{"formula": "SrNiSi2", "sg": "R-3m", "xc": "MACE-MPA-0 (machine-learned potential)", "shear modulus (Hill average) [GPa]": 52.19, "Young's modulus (Hill average) [GPa]": 129.5, "elastic constant C11 [GPa]": 198.8, "elastic constant C12 [GPa]": 65.45, "elastic constant C13 [GPa]": 35.44, "elastic constant C33 [GPa]": 115.5}
{"formula": "AsB4N2P", "sg": "Pm, No. 6", "xc": "MACE-MPA-0 (machine-learned potential)", "shear modulus (Hill average) [GPa]": 97.40, "Young's modulus (Hill average) [GPa]": 249.2, "highest zone-centre vibration of the computed cell [cm⁻¹]": 818.5, "Poisson's ratio (Hill average)": 0.279, "Vickers hardness (empirical estimate) [GPa]": 14.71, "longitudinal speed of sound in a polycrystal [km/s]": 9.001}
{"formula": "Ag3In2Sr", "sg": "P6/mmm, No. 191", "xc": "MACE-MPA-0 (machine-learned potential)", "shear modulus (Hill average) [GPa]": 18.76, "Young's modulus (Hill average) [GPa]": 49.81, "elastic constant C11 [GPa]": 70.92, "elastic constant C12 [GPa]": 32.48, "elastic constant C13 [GPa]": 35.89, "elastic constant C33 [GPa]": 85.70}
{"formula": "KTlHfF6", "sg": "P312", "xc": "vdW-DF3-opt2", "shear modulus (Hill average) [GPa]": 8.24, "Young's modulus (Hill average) [GPa]": 22.03, "elastic constant C11 [GPa]": 47.51, "elastic constant C12 [GPa]": 32.95, "elastic constant C13 [GPa]": 13.27}
{"formula": "BFSe", "sg": "R3m, No. 160", "xc": "rev-vdW-DF2", "shear modulus (Hill average) [GPa]": 24.90, "Young's modulus (Hill average) [GPa]": 60.17, "elastic constant C11 [GPa]": 158.3, "elastic constant C12 [GPa]": 23.33, "elastic constant C13 [GPa]": 4.13}
{"formula": "chalcopyrite zinc silicon nitride", "xc": "PET-OMat-S (machine-learned potential)", "shear modulus (Hill average) [GPa]": 114.7, "Young's modulus (Hill average) [GPa]": 286.3, "elastic constant C11 [GPa]": 291.6, "elastic constant C12 [GPa]": 129.6, "elastic constant C13 [GPa]": 148.1, "elastic constant C33 [GPa]": 268.9}
{"formula": "GeLiRhTi", "sg": "F-43m, No. 216", "xc": "GGA-PBEsol", "shear modulus (Hill average) [GPa]": 77.49, "Young's modulus (Hill average) [GPa]": 199.5, "elastic constant C11 [GPa]": 211.5, "elastic constant C12 [GPa]": 128.3, "elastic constant C44 [GPa]": 117.5}
{"formula": "Ba3Sn2SrTe6", "sg": "Cm, No. 8", "xc": "r²SCAN", "shear modulus (Hill average) [GPa]": 17.83, "Young's modulus (Hill average) [GPa]": 44.45, "highest zone-centre vibration of the computed cell [cm⁻¹]": 135.9, "energy of mixing from Ba2SnTe3 and Sr2SnTe3 in the P-3m1 structure [meV/atom]": 0.633, "Poisson's ratio (Hill average)": 0.247, "longitudinal speed of sound in a polycrystal [km/s]": 3.171}
{"formula": "ClHNa2O", "sg": "P21/m, No. 11", "xc": "MACE-MPA-0 (machine-learned potential)", "shear modulus (Hill average) [GPa]": 7.73, "Young's modulus (Hill average) [GPa]": 20.92, "highest zone-centre vibration of the computed cell [cm⁻¹]": 3629, "Poisson's ratio (Hill average)": 0.354, "longitudinal speed of sound in a polycrystal [km/s]": 4.073, "transverse speed of sound in a polycrystal [km/s]": 1.938}
{"formula": "A15 Mo3Pt", "xc": "PET-OMAD-S (machine-learned potential)", "shear modulus (Hill average) [GPa]": 97.90, "Young's modulus (Hill average) [GPa]": 261.9, "elastic constant C11 [GPa]": 474.4, "elastic constant C12 [GPa]": 165.8, "elastic constant C44 [GPa]": 71.58, "Poisson's ratio (Hill average)": 0.338}
{"formula": "AsBiTl2", "sg": "I-42d, No. 122", "xc": "PET-OMAD-S (machine-learned potential)", "shear modulus (Hill average) [GPa]": 12.19, "Young's modulus (Hill average) [GPa]": 32.99, "elastic constant C11 [GPa]": 47.02, "elastic constant C12 [GPa]": 34.50, "elastic constant C13 [GPa]": 32.10, "elastic constant C33 [GPa]": 46.48}
{"formula": "Ca2Ga4PdPtSn2", "sg": "Amm2, No. 38", "xc": "PET-OMat-S (machine-learned potential)", "shear modulus (Hill average) [GPa]": 22.51, "Young's modulus (Hill average) [GPa]": 60.46, "highest zone-centre vibration of the computed cell [cm⁻¹]": 207.6, "energy of mixing from CaPdGa2Sn and CaPtGa2Sn in the I4mm structure [meV/atom]": -0.088, "Poisson's ratio (Hill average)": 0.343, "longitudinal speed of sound in a polycrystal [km/s]": 3.722}
{"formula": "Ir4Mg3Ta", "sg": "P4/mmm, No. 123", "xc": "SevenNet-0 (machine-learned potential)", "shear modulus (Hill average) [GPa]": 34.94, "Young's modulus (Hill average) [GPa]": 97.91, "elastic constant C11 [GPa]": 242.2, "elastic constant C12 [GPa]": 141.2, "elastic constant C13 [GPa]": 151.5, "elastic constant C33 [GPa]": 162.0}
{"formula": "Al2Ga5InO12", "sg": "P1, No. 1", "xc": "MACE-MPA-0 (machine-learned potential)", "shear modulus (Hill average) [GPa]": 72.27, "Young's modulus (Hill average) [GPa]": 190.1, "highest zone-centre vibration of the computed cell [cm⁻¹]": 711.8, "energy of mixing from In3AlO6 and Ga3AlO6 in the R-3 structure [meV/atom]": 14.38, "Poisson's ratio (Hill average)": 0.315, "longitudinal speed of sound in a polycrystal [km/s]": 6.854}
{"formula": "MgHg2S3", "sg": "Imm2", "xc": "PET-OMat-S (machine-learned potential)", "shear modulus (Hill average) [GPa]": 17.54, "Young's modulus (Hill average) [GPa]": 47.22, "Poisson's ratio (Hill average)": 0.346, "longitudinal speed of sound in a polycrystal [km/s]": 3.630, "transverse speed of sound in a polycrystal [km/s]": 1.762, "elastic Debye temperature [K]": 200.2}
{"formula": "Mg3Cd3HfO8", "sg": "C2/m", "xc": "GGA-PBEsol", "shear modulus (Hill average) [GPa]": 53.58, "Young's modulus (Hill average) [GPa]": 140.9, "highest zone-centre vibration of the computed cell [cm⁻¹]": 613.5, "energy of mixing from Mg6HfO8 and Cd6HfO8 in the Fm-3m structure [meV/atom]": 59.12, "Poisson's ratio (Hill average)": 0.315, "longitudinal speed of sound in a polycrystal [km/s]": 5.538}